DFT results

optB86b-vdW on r2SCAN geometries predicts that dissolved In in Ni2Si (Pnma) (rich limits set by the pure elements or spontaneous vacancies, ignoring other compounds) (remark: the same calculation in r2SCAN missed its lab check) has an activation energy for Ni-vacancy-mediated diffusion at equilibrium under Ni-rich conditions, referenced to the most stable site of 4.96 eV and a Si-rich equilibrium activation enthalpy of diffusion via V_Ni, with its most stable site as the zero of energy of 1.74 eV.

DFT (r2SCAN) predicts that Y in solid solution in Ni-Al compound Ni2Al3 (P-3m1, no. 164) (chemical-potential range limited by precipitation of the pure elements or by vacancies forming spontaneously, without other compounds as competing phases) (remark: this method missed its lab check; this route is in doubt) has an activation energy for Ni-vacancy-mediated diffusion at equilibrium under Ni-rich conditions, referenced to the most stable site of 6.34 eV, a Ni-rich equilibrium activation enthalpy of diffusion via V_Al, with its most stable site as the zero of energy of 2.63 eV, an Al-rich equilibrium activation enthalpy of diffusion via V_Ni, with its most stable site as the zero of energy of 2.13 eV and an activation energy for Al-vacancy-mediated diffusion at equilibrium under Al-rich conditions, referenced to the most stable site of 3.75 eV.